At the HSE level, Zn in an interstitial position in zinc-blende SiGe [F4̄3m] (an ordered alloy, charge +1, spin 1/2, about Td symmetry, nucleus: Ge with 4 Si at 2.40 to 2.47 Å and 1 Zn at 2.83 Å, 2.83 Å from the atom with the most spin, mean of 6 alike) (remark: the isotropic part lacks core polarization) shows a principal ⁷³Ge hyperfine value (smallest in size) of -12.6 MHz, a principal ⁷³Ge hyperfine value (middle in size) of -13.0 MHz and a principal ⁷³Ge hyperfine value (largest in size) of -13.8 MHz. According to HSE, P at a substitutional site adjacent to a Ge vacancy in Ge (at the measured lattice, charge 0, spin 1/2, about Cs symmetry, nucleus: Ge with 4 Ge at 2.44 to 2.49 Å, 5.86 Å from the atom with the most spin, mean of 2 alike) (remark: probably depends on the cell's size; sensitive to the k-mesh; rough, as it's sensitive to the k-mesh; the isotropic part lacks core polarization) has a principal ⁷³Ge hyperfine value (smallest in size) of -7.86 MHz, a principal ⁷³Ge hyperfine value (middle in size) of -8.10 MHz and a principal ⁷³Ge hyperfine value (largest in size) of -14.7 MHz. At the HSE level, Al incorporated on the Ge sublattice adjacent to F incorporated on the O sublattice in α-quartz GeO₂ (charge +1, spin 1/2, about C1 symmetry, nucleus: Ge with 4 O at 1.73 to 1.75 Å, 4.03 Å from the atom with the most spin) (remark: HSE06, which gave the structure, may spread the hole too far; the isotropic part lacks core polarization) shows a principal ⁷³Ge hyperfine value (smallest in size) of 2.58 MHz, a principal ⁷³Ge hyperfine value (middle in size) of 2.81 MHz and a principal ⁷³Ge hyperfine value (largest in size) of 2.89 MHz. At the HSE level, Ge incorporated on the La sublattice adjacent to Si incorporated on the La sublattice in hexagonal La₂O₃ (charge -1, spin 1/2, about C1 symmetry, nucleus: Ge with 2 O at 1.91 to 1.95 Å, part of the defect and with the most spin) (remark: this charge is never the stable one; the isotropic part lacks core polarization) shows a principal ⁷³Ge hyperfine value (smallest in size) of -19.1 MHz, a principal ⁷³Ge hyperfine value (middle in size) of 59.8 MHz and a principal ⁷³Ge hyperfine value (largest in size) of 62.2 MHz.